1. orthorhombic AuTa (space group Cmcm), in the TaPt lattice: HSE06 hybrid DFT density of states N(E) averaged over approximately E<sub>F</sub> ± 0.2 eV 0.728 states/eV per atom, mean carrier speed at the Fermi energy 4.209 10⁵ m/s